First-principles data

C2H8NO3P (P2_12_12_1) | r2SCAN+rVV10 | stiffness coefficient c44: 12.1 GPa | stiffness coefficient c55: 8.2 GPa | stiffness coefficient c66: 6.4 GPa
C6H18Cl2N2O2 (P-1) | r2SCAN+rVV10 | stiffness coefficient c11: 30.1 GPa | stiffness coefficient c12: 16.6 GPa | stiffness coefficient c13: 12.7 GPa | stiffness coefficient c22: 24.3 GPa | stiffness coefficient c23: 12.1 GPa | stiffness coefficient c33: 30.4 GPa
Zr2Pd3Cu2 (C2/m) | r²SCAN | stiffness coefficient c46: 1.6 GPa
FeCo6Pt (C2/m) | r²SCAN | stiffness coefficient c44: 129 GPa | stiffness coefficient c55: 62.0 GPa | stiffness coefficient c66: 126 GPa | stiffness coefficient c15: -42.5 GPa | stiffness coefficient c25: 1.6 GPa | stiffness coefficient c35: 31.4 GPa
Mn5Ga3Ge2 (Cmcm) | r²SCAN | stiffness coefficient c44: 55.2 GPa | stiffness coefficient c55: 66.7 GPa | stiffness coefficient c66: 43.7 GPa
YScSe3 (C2) | r2SCAN+rVV10 | stiffness coefficient c11: 100 GPa | stiffness coefficient c12: 23.7 GPa | stiffness coefficient c13: 30.8 GPa | stiffness coefficient c22: 102 GPa | stiffness coefficient c23: 28.8 GPa | stiffness coefficient c33: 87.5 GPa
Li2ReO3 (R-3c) | r²SCAN | stiffness coefficient c11: 302 GPa | stiffness coefficient c12: 92.7 GPa | stiffness coefficient c13: 96.2 GPa | stiffness coefficient c33: 394 GPa | stiffness coefficient c44: 117 GPa | stiffness coefficient c14: -29.6 GPa
Ca2GaGe (P2_1/m) | r²SCAN | stiffness coefficient c46: 1.9 GPa